{"formula": "4H-SiC", "sg": "P63mc", "case": "Ca on Si's site, 4H polytype, quasi-cubic (k) Si site, charge +1, 3 unpaired electrons", "xc": "PBEsol (partly with r2SCAN force constants) + T-matrix", "remark": "not checked against measurements; the defect's scattering is probably a little low; a weak resonance can come from the cell's size; leaves out scattering by the defect's spin or reorientation; from a small supercell, whose images affect the defect strongly", "resonant phonon-scattering frequency [THz]": 3.9}